Simulation summary

clean TiN(100) surface, reaction toluidine → C7H8N* + H* (by N-H scission, with the H going to the surface's N; toluidine = p-toluidine), lateral cell area: 1.16 nm² / RPBE//r²SCAN+rVV10 (remark: not checked against measurements) / energy of the adsorbed products relative to the separated reactants: 1.13 eV
the gas-phase dissociative electron attachment e⁻ + Ru(allyl)(CO)3 → Ru(CO)3⁻ + allyl / PBE0-D3(BJ)//ωB97X-D3(BJ) (remark: not checked against measurements) / thermochemical reaction threshold ΔE(0 K): 0.76 eV